DFT results

With HISS, we obtain for a complex of strontium at the hafnium position and an interstitial hydrogen atom (Sr_{Hf}–H_{i}) in baddeleyite-type hafnium oxide (net spin moment: 1 μB for charge +2, 0 μB for charge +1, metastable defect configuration for charge +1) a mass-weighted structural difference ΔQ = (Σ mi ΔR_i²)^½ between charge states +2 and +1 of 3.62 amu^½ Å and a largest single-atom relaxation between charge states +2 and +1 of 0.16 Å.
With DFT-HSE06, we obtain for V_O near the a-SiO2/a-InGaZnO4 interface (layer: amorphous SiO2, distance from interface 1: 5.6 Å, bonded atoms: 2 Si) (remark: one site in one model; one charge is only metastable; not converged with the cell's size; this method missed its lab check; includes rebonding) a mass-weighted atomic displacement on charge capture or emission, ΔQ (+1/0) of 18.6 amu^½ Å.
Calculations on an indium–oxygen divacancy (VIn–VO) in InGaZnO4 (IGZO) (No. 10) (ordered cation sublattice, sites In(6 O, d̄ = 2.19 Å) and O(3 In + 1 Zn, d̄ = 2.12 Å), M = 2 μB at q = +1 and 1 μB at q = 0) with HISS (remark: one charge is never the lowest (negative U)) yield a mass-weighted structural difference ΔQ = (Σ mi ΔR_i²)^½ between charge states +1 and 0 of 3.69 amu^½ Å and a largest single-atom relaxation between charge states +1 and 0 of 0.22 Å.
With DFT-HSE06, we obtain for the H interstitial at the interface of coherently strained Si0.5Ge0.5 on Si(001) (1.4 Å into Si, measured from interface 1, 2 Si bonds (q = +1), 1 Si bonds (q = -1)) (remark: one site in one model; this method missed its lab check; includes rebonding) a mass-weighted atomic displacement on charge capture or emission, ΔQ (+1/-1) of 5.5 amu^½ Å.
With HISS, we obtain for manganese at the silicon position (MnSi) in beta-silicon nitride (No. 176) (spin state with total moment 4 μB for defect charge -1 and 5 μB for defect charge -2) a mass-weighted structural difference ΔQ = (Σ mi ΔR_i²)^½ between charge states -1 and -2 of 1.05 amu^½ Å and a largest single-atom relaxation between charge states -1 and -2 of 0.12 Å.
With HISS, we obtain for Mn on Ga's site in wurtzite GaN (P63mc) (net spin 2 μB at charge +2 and 3 μB at charge +1) a mass-weighted structural difference ΔQ = (Σ mi ΔR_i²)^½ between charge states +2 and +1 of 1.38 amu^½ Å and a largest single-atom relaxation between charge states +2 and +1 of 0.16 Å.
With DFT-r2SCAN, we obtain for gallium at the phosphorus position (GaP) in ZB indium phosphide (spin state with total moment 2 μB for defect charge +2 and 3 μB for defect charge +1) (remark: one charge is never the lowest (negative U); the same atoms are lower as another defect; the spin is unsure; one charge would lose its carrier to a band) a mass-weighted structural difference ΔQ = (Σ mi ΔR_i²)^½ between charge states +2 and +1 of 2.33 amu^½ Å and a largest single-atom relaxation between charge states +2 and +1 of 0.11 Å.
Calculations on an oxygen monovacancy (VO) in bixbyite indium oxide (spin state with total moment 0 μB for defect charge +2 and 1 μB for defect charge +1) with DD-r2SCAN yield a mass-weighted structural difference ΔQ = (Σ mi ΔR_i²)^½ between charge states +2 and +1 of 2.65 amu^½ Å and a largest single-atom relaxation between charge states +2 and +1 of 0.13 Å.